Calculated properties

## TiSi$_2$ (space group #70), Re on the Ti site
r²SCAN results
QTAIM atomic charge q(Re): -0.60 e
atomic magnetic moment of rhenium: 0 μ_B
relaxation volume ΔV$_{rel}$: -5.6 Å^3
closest Re-Si contact: 2.54 Å
closest Re-Ti contact: 3.20 Å

## Re adatom on a free-standing 1T-HfS$_2$ monolayer containing a single top-layer S vacancy, adsorbed from above
r²SCAN+rVV10 results
electrons lost by Re according to Bader charge analysis: -0.32 e
Hirshfeld magnetic moment of Re: 0.69 μ_B
total magnetisation: 1 μ_B
shortest rhenium–sulfur distance: 2.45 Å
shortest rhenium–hafnium distance: 2.48 Å

## Ta-site Re in amorphous Ru$_{37}$Ta$_{37}$N$_{26}$, unweighted average over sites
r²SCAN results
remark: a learned potential made the glass
electrons lost by Re according to Bader charge analysis: 0.74 e
QTAIM atomic volume of Re: 15.6 Å^3
on-site magnetic moment of Re: 0 μ_B
nearest-neighbor distance of Re: 2.02 Å

## Re on Ta's site in amorphous Ta50Si20N30, mean over sites
r²SCAN results
remark: a learned potential made the glass
electrons lost by Re according to Bader charge analysis: -0.11 e
QTAIM atomic volume of Re: 18.1 Å^3
on-site magnetic moment of Re: 0 μ_B
nearest-neighbor distance of Re: 2.10 Å

## additional rhenium atom in the amorphous Ta$_4$N matrix, largest interstitial voids as initial sites, relaxed, arithmetic mean over sites
r²SCAN results
remark: a learned potential made the glass
net Bader charge on Re at the saddle point of the lowest-barrier jump: -1.30 e
atoms-in-molecules (AIM) volume of Re at the saddle of the easiest diffusion jump: 21.8 Å^3
Re magnetic moment at the saddle point of the easiest hop: 0 μ_B
shortest interatomic distance to Re at the saddle point of the minimum-barrier jump: 2.39 Å

## RuSi (space group #221), vacancy-mediated migration of Re, substitutional on the Ru site, paired with V_Ru
r²SCAN results
QTAIM charge of Re in the ground-state configuration: -0.79 e
μ(Re) in the lowest-energy state: 0 μ_B
ground-state relaxation volume: -4.8 Å^3
d$_{min}$(Re-Si) in the lowest-energy configuration: 2.51 Å
d$_{min}$(Re-Ru) in the lowest-energy configuration: 2.95 Å

## 2H-WSe2 (space group P63/mmc), Cl on Se's site next to Re on W's site, 2H polytype, at the measured lattice, charge 0, atom: Re with 5 Se at 2.44 to 2.51 Å and 1 Cl at 3.15 Å, part of the defect
r²SCAN results
ground-state q$_{Bader}$(Re): 0.53 e